Simulation summary

bare (0001)-oriented cobalt surface, O atom (in C5O5W; bonded to C, and to Co of the surface; O-C 1.22 Å, O-surface Co 2.09 Å) of reacted W(CO)6 (split into C5O5W (on Co) and CO (on Co)), coverage 1.19 per nm² by r2SCAN+rVV10 (remark: other products may be lower) -> Δz above the uppermost heavy atom of the adsorbate-free surface 2.1 Å